Calculated properties

tetragonal ZrO$_2$, palladium atom occupying a zirconium lattice site, in the growth that favours it most, with chemical potentials relative to the elements of -0.08 eV for Pd and -8.96 eV for Zr by r2SCAN with HSE06 band edges (remark: an unsure finite-size correction; not checked against measurements) => E$_{form}$ at the VBM (q = +6) -3.92 eV
rhombohedral AlF$_3$, molybdenum in an interstitial position, in the growth that favours it most, with chemical potentials relative to the elements of 0 eV for Mo by r2SCAN with HSE06 band edges (remark: a lower state may be missing; not checked against measurements) => E$_{form}$ at the VBM (q = +1) 1.84 eV, E$_{form}$ at the VBM (q = 0) 9.26 eV, E$_{form}$ at the VBM (q = -1) 17.94 eV, E$_{form}$ at the VBM (q = -2) 28.14 eV